Within r²SCAN, Mn₅GeO₈ (Imm2, #44) is found to have an enthalpy of formation of -1.92 eV per atom.
Within r2SCAN+rVV10, Mn(OH)₄ (Pc, #7) is found to have an enthalpy of formation of -1.33 eV per atom.
AgIrF₈ (P4/nmm, #129) was studied in PBE, where its enthalpy of formation equals -1.38 eV per atom.
Within r²SCAN, Mn₂TlAsTe (P4mm, #99) is found to have an enthalpy of formation of -0.42 eV per atom.
LaGdNiAu (Amm2, #38) was studied in r²SCAN, where its enthalpy of formation equals -0.55 eV per atom.
PrBi₆Te (P4/nmm, #129) was studied in r²SCAN, where its enthalpy of formation equals -0.42 eV per atom.
Within PBE+D3, SbBrF₂ (C2, #5) is found to have an enthalpy of formation of -1.69 eV per atom.
PdSiBr₇ (P-1, #2) was studied in r2SCAN+rVV10, where its enthalpy of formation equals -0.62 eV per atom.
Within r2SCAN+rVV10, ThBC₈ (P-1, #2) is found to have an enthalpy of formation of -0.05 eV per atom.
CuZnAl₄Sb₅ (I-4, #82) was studied in r²SCAN, where its enthalpy of formation equals -0.12 eV per atom.
Li₂HgB₂ (P-6m2, #187) was studied in PBE, where its enthalpy of formation equals -0.20 eV per atom.
Ta₂Fe₃Ni (P6₃/mmc, #194) was studied in r²SCAN, where its enthalpy of formation equals -0.12 eV per atom.
Mn2GeO4 (I-42d) was studied in PBEsol, where its enthalpy of formation equals -1.46 eV per atom.
Within r2SCAN+D4, HgSi2Cl6 (R-3) is found to have an enthalpy of formation of -1.18 eV per atom.
Ca₆Ni₂Sn (Immm, #71) was studied in r²SCAN, where its enthalpy of formation equals -0.25 eV per atom.
Within r2SCAN+rVV10, Mg2SiS4 (I-42m) is found to have an enthalpy of formation of -1.27 eV per atom.